First-principles data

We ran r2SCAN+U+rVV10 on Ag2 I4 Ni1 [No. 42] and found that its net spin moment is 0.00 μB/atom.
We ran r²SCAN on Al1 Fe1 Ga4 [No. 140] and found that its electron occupation of the 3p subshell per aluminum atom is 2.0 and its occupied Al 3p band centre relative to E_F is -4.43 eV.
When Ni2 Pt1 Sc2 [No. 127] is calculated with r²SCAN, the magnitude of the Ni quadrupole coupling constant is 25.5 MHz and the highest-frequency Ni NQR line is 13.2 MHz.
When Al1 As1 Ca1 O1 [No. 186] is calculated with r²SCAN, the linear pressure coefficient of E_g is -2.1 meV/GPa, the computed slope of E_g versus the natural logarithm of volume is 0.16 eV, the computed volume deformation potential of the minimum direct band gap is -4.49 eV and the bulk modulus is 73.6 GPa.
When Pd1 Ru1 Y2 [No. 123] is calculated with r²SCAN, the rigidity modulus is 45.3 GPa, the Young's modulus E is 119 GPa, the Poisson's ratio ν is 0.31, the mass density is 7.83 g/cc, the bulk modulus is 107 GPa and the A_U is 0.33.
When As2 Ba1 Cu1 Sn1 [No. 12] is calculated with r2SCAN+rVV10, the average imaginary part of the interband relative permittivity (800–2500 nm) is 12.
We ran r2SCAN+rVV10 on BiZnO2Cl [P21/m] and found that its conduction-band effective mass is 1.00 m_e.
When Cl7 Nb3 [No. 64] is calculated with r²SCAN, the stiffness coefficient c11 is 68.6 GPa, the stiffness coefficient c12 is 8.9 GPa, the stiffness coefficient c13 is 19.7 GPa, the stiffness coefficient c22 is 23.9 GPa, the stiffness coefficient c23 is 8.3 GPa and the stiffness coefficient c33 is 41.3 GPa.
When Au1 Ca2 La1 [No. 62] is calculated with r²SCAN, the site-projected magnetic moment of La is 0.05 Bohr magnetons.
We ran r²SCAN on beta′-molybdenum trioxide and found that its electron occupation of the 4d subshell per molybdenum atom is 3.3, its occupied Mo 4d band center relative to the valence band maximum is -4.18 eV, its electron occupation of the 2p subshell per oxygen atom is 4.7 and its occupied O 2p band center relative to the valence band maximum is -2.51 eV.
When NiIr2O6 [P321] is calculated with r2SCAN+U, the μ_0M_s is 0.22 T and the DOS spin polarization at E_F is 12 %.
We ran r²SCAN on Al1 Cr1 Ir1 Mn1 [No. 216] and found that its absolute local spin moment on Cr including SOC is 2.80 Bohr magnetons, its absolute local spin moment on Mn including SOC is 3.67 Bohr magnetons, its absolute local spin moment on Ir including SOC is 0.25 Bohr magnetons and its total m_s (with SOC) is 1.00 μB per formula unit.
When Y2BC2 [I4/mmm] is calculated with r²SCAN, the reflectivity (450 nm) is 27 %, the reflectivity (550 nm) is 38 %, the reflectivity (633 nm) is 39 % and the reflectivity (650 nm) is 39 %.
We ran r2SCAN+U on Ag3 F6 I2 Pu1 [No. 12] and found that its electron occupation of the 4d subshell per silver atom is 9.9, its occupied Ag 4d band center relative to the valence band maximum is -2.34 eV, its electron occupation of the 6d subshell per plutonium atom is 1.2, its occupied Pu 6d band center relative to the valence band maximum is -5.40 eV, its electron occupation of the 5f subshell per plutonium atom is 4.5 and its occupied Pu 5f band center relative to the valence band maximum is -3.67 eV.
When Ho2Cu2In [P4/mbm] is calculated with r²SCAN (remark: 4f levels left out), the computed E_g is 0.00 eV.
When Mo8 Nb1 W3 [No. 65] is calculated with r²SCAN, the color coordinate L* is 81, the CIELAB a* is 2, the CIELAB yellow-blue coordinate b* is -1 and the metric chroma C*_ab is 2.